Simulation summary

crystal & system & method & remark & E$_t$ − E$_v$ (-1/-2), a-Al$_2$O$_3$ [eV] & energy from the -1/-2 transition level up to the amorphous Al$_2$O$_3$ CBM [eV] \\
\hline
O interstitial near the amorphous Al$_2$O$_3$/amorphous InGaZnO$_4$ interface & 5.0 Å deep in the a-Al$_2$O$_3$ layer measured from interface 2, with bonds to 2 Al and 1 O when charged 0, and to 3 Al when charged -2 & HSE06 & one site in one model; a metastable level; not converged with the cell's size; this method missed its lab check & 1.55 & 3.89 \\